We ran HSE06 (partly with r2SCAN force constants) + T-matrix and Boltzmann transport on Mn on C's site in 3C-SiC (F-43m) (charge +1, 2 unpaired electrons, Mn relaxed off the site, like an interstitial beside a vacancy, no free-carrier scattering, 1e20 defects/cm³) (remark: the same calculation in r2SCAN missed its lab check on dopants that give free carriers; the defect's scattering is probably a little low; leaves out scattering by the defect's spin or reorientation; may not be converged in the phonon mesh; from a small supercell, whose images affect the defect strongly) and found that its lattice thermal conductivity at 300 K (free paths limited by boundaries to 20 nm) is 26.5 W/(m K), its lattice thermal conductivity at 300 K (free paths limited by boundaries to 100 nm) is 50.3 W/(m K) and its lattice thermal conductivity at 300 K (free paths limited by boundaries to 1000 nm) is 78.5 W/(m K).